formula & symmetry & system & method & result \\
\hline
ZnAl3ZrN5 & R3m & temperature: 300 & Boltzmann equation in the hybrid HSE06 & directionally averaged HSE06 κL at room temperature 28.8 W/m·K; smallest principal value of the HSE06 BTE lattice thermal conductivity tensor at room temperature 10.06 W/m·K; lattice thermal conductivity anisotropy ratio κ_max/κ_min at room temperature (BTE, HSE06) 3.79; phonon ⟨Γ/ω⟩ at room temperature (HSE06, BTE) 1.14 %; relative coherence contribution to the lattice thermal conductivity at room temperature (BTE, HSE06) 0.73 % \\
rhombohedral Ca3Mg2N2O2 & #166 & - & HSE06 & clamped-ion dielectric permittivity ε(∞) 4.08; lowest optical phonon frequency at Γ 129 cm-1; highest zone-centre vibrational frequency including the LO shift 663 cm-1 \\